Within HSE06, Mn2V3O8 [#12] is found to have a largest atomic moment of 4.17 μB, a magnetisation of 0.00 T and a lead of parallel spins over the best other order of -8 meV per magnetic atom.

Within r²SCAN+rVV10, Sr2Ni2GeN [Immm] (remark: the magnetic order is undecided) is found to have a largest atomic moment of 0.35 μB, a magnetisation of 0.11 T, a size of the spin polarisation at Fermi level of 47 % and a lead of parallel spins over the best other order of 1 meV per magnetic atom.

Fe5Ga2Al [I4/mmm] was studied in r2SCAN, where its largest atomic moment equals 2.74 μB, its magnetisation equals 1.41 T, its size of the spin polarisation at Fermi level equals 39 % and its lead of parallel spins over the best other order equals 23 meV per magnetic atom.

Within r2SCAN, Mo3Fe3C [Fd-3m] is found to have a largest atomic moment of 2.78 μB, a magnetisation of 1.01 T, a size of the spin polarisation at Fermi level of 15 % and a lead of parallel spins over the best other order of 80 meV per magnetic atom.